We ran DFT (PBEsol) on Ga3 Ge1 Zr5 in P63/mcm, no. 193 and found that its formation energy per atom is -0.7 eV per atom.

When LiRhCd2 in Fm-3m is calculated with r2SCAN meta-GGA, the formation energy per atom is -0.3 eV per atom.

When Co2AlGeSi in P3m1 is calculated with r2SCAN meta-GGA, the formation energy per atom is -0.3 eV per atom.

We ran r2SCAN+D4 on Cl1 I3 Se1 in I-43m, no. 217 and found that its formation energy per atom is 0.0 eV per atom.

We ran r2SCAN+rVV10 on As1 Te2 in C2, no. 5 and found that its formation energy per atom is 0.0 eV per atom.

We ran r2SCAN meta-GGA on Be1 Ni2 Si1 in P63/mmc, no. 194 and found that its formation energy per atom is -0.4 eV per atom.

When Na3AlZrBr10 in R3m is calculated with r2SCAN meta-GGA, the formation energy per atom is -1.6 eV per atom.

When Cl3 Mn1 Na1 in R3c, no. 161 is calculated with r2SCAN+U+rVV10, the formation energy per atom is -1.8 eV per atom. In experiments on Cl3 Mn1 Na1 (R-3), the formation enthalpy is -214.5 kcal/mol (298 K, solution calorimetry).

When Br6 Ce1 K2 in C2/m, no. 12 is calculated with r2SCAN+rVV10, the formation energy per atom is -1.9 eV per atom.

We ran r2SCAN meta-GGA on Pt2CuZn in R-3m (no spin) and found that its formation energy per atom is -0.4 eV per atom.

We ran r2SCAN meta-GGA on Cu2 Pb1 S4 Si1 in I-42m, no. 121 and found that its formation energy per atom is -0.5 eV per atom.

When Ag5 Cl2 P1 S4 in Amm2, no. 38 is calculated with r2SCAN meta-GGA, the formation energy per atom is -0.4 eV per atom.

We ran r2SCAN meta-GGA on TiFeCo4Si2 in P4/mmm and found that its formation energy per atom is -0.5 eV per atom.

When Cu4 S5 in P63/mmc, no. 194 is calculated with r2SCAN meta-GGA, the formation energy per atom is -0.2 eV per atom.

When Cl6 Ga1 Rb2 Sc1 in I4/m, no. 87 is calculated with r2SCAN+rVV10, the formation energy per atom is -2.1 eV per atom.

When Br4 Co1 Cu1 Se2 in C2, no. 5 is calculated with r2SCAN+rVV10, the formation energy per atom is -0.3 eV per atom.